Calculated properties

We ran MACE-MPA-0 (machine-learned potential) on CrTi3C2N2 (space group P3m1) and found that its formation energy is -0.73 eV per atom.

When HfVN2 (space group Pmmn) is calculated with MS2 (remark: not the ground state; doubtful: it includes the strain energy of another functional's geometry), the formation energy is -1.43 eV per atom.

When InSbTe3 (space group Cmc21) is calculated with rev-vdW-DF2, the formation energy is -0.18 eV per atom.

When Sc2Au2In3 (space group C2/m) is calculated with r²SCAN, the formation energy is -0.55 eV per atom.

When Ge2H7N3O2 (space group P-1) is calculated with SevenNet-l3i5+D3(BJ) (machine-learned potential), the formation energy is -0.11 eV per atom.

When Pt5Ni3 (space group I-4m2) is calculated with HSE06 (remark: doubtful: it includes the strain energy of another functional's geometry), the formation energy is -0.24 eV per atom.

We ran LDA on CrVO4-type gallium phosphate (space group Cmcm) (remark: doubtful: it includes the strain energy of another functional's geometry) and found that its formation energy is -2.37 eV per atom. Experimentally, GaPO4 (trigonal, P3121) has a formation enthalpy of -1413 kJ/mol.

When Sc2SbTe (space group R-3m) is calculated with HSE06 (remark: doubtful: it includes the strain energy of another functional's geometry), the formation energy is -1.22 eV per atom.

When Au4In (space group I4/m) is calculated with PET-OMAD-S (machine-learned potential), the formation energy is -0.11 eV per atom.

When InGaPAs (space group Pm) is calculated with PET-MAD-S 1.6 (machine-learned potential), the formation energy is -0.40 eV per atom.

We ran RPA@r2SCAN on AuNiS2 (space group P2/c) (remark: doubtful: it includes the strain energy of another functional's geometry) and found that its formation energy is -0.23 eV per atom.

We ran BEEF-vdW on AgCo7 (space group P-6m2) (remark: doubtful: it includes the strain energy of another functional's geometry) and found that its formation energy is 0.21 eV per atom.